{"compound": "iridium triarsenide", "space_group": "Im-3, cubic", "system": "Pb dopant on an As site (Pb_{As}), 1 in 24", "method": "SCAN+rVV10", "remark": "doubtful: it includes the strain energy of another functional's geometry", "ΔE_sub [eV]": 2.00}
{"compound": "Cu3 Ni1", "space_group": "R-3m, rhombohedral", "system": "Au dopant on a Cu site (Au_{Cu}) (site 3 of 4), 4.17% Au", "method": "DFT-r2SCAN", "unit-cell parameter a [angstrom]": 2.521, "c [angstrom]": 49.48, "mean distance between the dopant and its 12 nearest neighbours [angstrom]": 2.573, "relative change in volume per atom [%]": 2.020}
{"compound": "HfTa3C2", "space_group": "P63/mmc", "system": "neutral C vacancy, 48-atom cell", "method": "optPBE-vdW", "D(E) averaged from about 0.4 eV below to about 0.4 eV above E_F [states/eV per atom]": 0.622}
{"compound": "ilmenite-type ZnGeO3", "space_group": "R-3", "system": "(10-11) surface, 8.2 Å film", "method": "r²SCAN+D3(BJ)", "calculated lowest direct band-gap energy E_dir [eV]": 2.425}